amorphous InGaZnO4 of low density (5.53 g/cm³), Zn atom (bonded to 3 O; to 4 O without the defect; 3.08 Å from the defect) at interstitial H (charge +1; as a hydroxyl; nearest metals Ga at 2.5 Å, In at 2.7 Å, In at 2.7 Å, In at 2.8 Å and Zn at 3.1 Å) by HSE06 on r2SCAN geometries (remark: such values missed their lab check; a learned potential made the glass) => quadrupole coupling C_Q of ⁶⁷Zn 50.2 MHz
amorphous SiO2 with 4.1 OH per nm², reaction [C2H3O2]* + Hf(OtBu)4 → OtBu* + [C2H3O2]Hf(OtBu)3 (Hf(OtBu)4 = tetrakis(tert-butoxo)hafnium) at a full inhibitor layer of acetic acid (bound by AcOH + OH* → C2H3O2* + H2O; 3.4 per nm²), 1.45 nm² cell, gas at 10 Pa by transition-state theory on r2SCAN+rVV10 (remark: not checked against measurements; an unconfirmed saddle; one patch of a glass that a learned potential made; the slab has a lower form; with estimated vibrations) => log10 of the net rate per site in s⁻¹, ignoring competing reactions (150 °C) -5.5, log10 of the net rate per site in s⁻¹, ignoring competing reactions (250 °C) -5.6, log10 of the net rate per site in s⁻¹, ignoring competing reactions (350 °C) -5.7
α-Al2O3 (space group R-3c), interstitial C, in the lowest form on its migration path by r2SCAN (remark: not checked against measurements) => relaxation volume (charge -2, Fermi level at the valence band top) 15.1 Å³, relaxation volume (charge -2, Fermi level at the conduction band bottom) -0.8 Å³
Ru (space group P63/mmc), free-standing 0.8 nm diameter [2-1-10] nanowire, 10 atoms per repeat by r2SCAN (remark: this method missed its lab check on elements' work functions; magnetic here, unlike the bulk, perhaps spuriously) => work function 4.63 eV
CCCHCO adsorbed on Mo(110) by rev-vdW-DF2 (remark: this method missed its lab check) => formation energy (against CH4(g), H2O(g) and H2(g)) 3.40 eV
thermal ALD Ir on Ir(111), pulse sequence IrCl3 → O2 → NH3, doses: 10 Pa for 2 s then 100 Pa for 10 s then 100 Pa for 10 s, with 5 s purges by a mean-field microkinetic model on rev-vdW-DF2 (worse than guessing on published processes) (remark: this model missed its lab check; no growth of Ir; that may be false, as this functional puts deposition too far uphill; growth may be false, as a reactant would probably just condense) => net Ir growth per cycle (200 °C) 0.059 atoms/nm²
rutile GeO2 (space group P42/mnm), C on O's site, neutral, 1e20 defects/cm³, averaged over directions by r2SCAN + T-matrix and Boltzmann transport (remark: this method missed its lab check; the change in the bonds probably reaches beyond the atoms calculated) => lattice thermal conductivity at 300 K (with only the defect's mass change) 53.3 W/(m K), lattice thermal conductivity at 300 K (with only the defect's force-constant change) 46.3 W/(m K)
amorphous In-Ga mixed oxide with a molar In-to-Ga ratio of 1:1, O atom (bonded to 1 In and 2 Ga; to 1 In and 3 Ga without the defect; 3.25 Å from the defect) at interstitial H (charge +1; as a hydroxyl; nearest metals Ga at 2.4 Å, In at 2.7 Å, Ga at 2.8 Å, In at 2.9 Å and In at 3.1 Å) by r2SCAN (remark: not checked against measurements; a learned potential made the glass; includes a lasting rearrangement of the glass; without the cell's charged background, about 0.2 eV higher per unit of positive charge; with the core hole its sign may differ) => initial-state O 1s binding-energy shift (relative to its element's mean in the defect-free film) 0.52 eV, initial-state O 1s binding-energy shift (relative to the same atom without the defect) 0.30 eV
amorphous In-Ga-Zn oxide (In:Ga:Zn = 2:3:1), O atom (bonded to 1 In, 2 Ga and 1 Zn at 1.85 to 2.29 Å), defect-free, quenched sample 2 by r2SCAN (remark: such values missed their lab check; a learned potential made the glass) => quadrupole coupling C_Q of ¹⁷O -2.41 MHz, field-gradient asymmetry η 0.63
elementary step CH$_{3}$NH* + * → CH$_{3}$N* + H* on C54-TiSi$_{2}$(111) with Si termination by rev-vdW-DF2 (remark: this method missed its lab check) => activation barrier from the adsorbed reactant 1.02 eV
cluster of 6 Ta atoms on Cu(100), lowest flat-lying form by r2SCAN+rVV10 => shortest Ta-Ta distance within the cluster 2.46 Å, shortest distance to a surface Cu atom 2.51 Å, net Bader charge on the cluster 1.96 e, net Hirshfeld spin moment on the cluster 0.0 μB, adhesion energy against the free cluster frozen in this shape (positive if bound) 16.90 eV
free-standing single layer of 1T-ZrS$_{2}$ with one adsorbed potassium atom by r2SCAN+rVV10 (remark: depends on the cell's size; not checked against measurements) => formation energy when neutral (from bcc K) -2.17 eV
H$_{3}$PO$_{4}$-facilitated water attack on cluster-modeled SiCN (Si(NH$_{2}$)$_{3}$-NHSi(CH$_{3}$)$_{3}$) with Si-N bond rupture in an aqueous medium, 3 further explicit waters, etchant at 1 mol/L, a second alternative to the lowest path found, associative path by LC-ωPBE-D3(BJ)/SMD//B3LYP-D4 (remark: this method missed its lab check; ωB97M-V's Si-N barriers are far below those from measured etch rates) => Gibbs energy barrier at 25 °C (largest rise from the reactants or any minimum reached first) 99.5 kJ/mol
unpassivated, adsorbate-free Si(001) surface, 2×1, reaction C (second layer) + Si (top layer) → C (top layer) + Si (second layer) (direct exchange between the top two layers; the two bonded atoms swap places directly, with no adatom or vacancy to help), 2.36 nm² cell by rev-vdW-DF2//r2SCAN+rVV10 (remark: not checked against measurements; a bare dimer is flat rather than buckled in some state) => reaction energy -0.39 eV, reaction energy (to the product, at the best site found) -0.50 eV
(2×1)-reconstructed Ge(100) surface with each dimer atom capped by a single H, etch step (*Ge)2(*GeH)GeH + NH3(g) → (*Ge)(*GeH)GeH(NH2) + *GeH (NH3 breaking the Ge-Ge back bond), 1.28 nm² cell by transition-state theory on HSE06-D3(BJ)//r2SCAN+rVV10 with a ωB97M-V cluster correction (remark: r2SCAN+rVV10 missed its lab check on barriers) => log10 of the rate of crossing the barrier in s⁻¹ (from the gas at 1 Torr, per free site, 25 °C) -23.6, log10 of the rate of crossing the barrier in s⁻¹ (from the gas at 1 Torr, per free site, 250 °C) -12.4, log10 of the rate of crossing the barrier in s⁻¹ (from the gas at 1 Torr, per free site, 600 °C) -6.3, log10 of the rate constant of crossing the barrier in s⁻¹ (from the adsorbed state, 25 °C) -18.9, log10 of the rate constant of crossing the barrier in s⁻¹ (from the adsorbed state, 250 °C) -6.2, log10 of the rate constant of crossing the barrier in s⁻¹ (from the adsorbed state, 600 °C) 0.6
bare (001)-oriented monoclinic HfO$_{2}$ surface, ordered monolayer of the sulfonic acid C8H18O3S (R-SO3H → RSO3* + H*, R = octyl, H* on a surface anion), 3.79 molecules per nm², 1 per cell by rev-vdW-DF2 (remark: this kind of calculation missed its lab check; such tilts were far too large) => tilt of the tails from the surface normal 48 degrees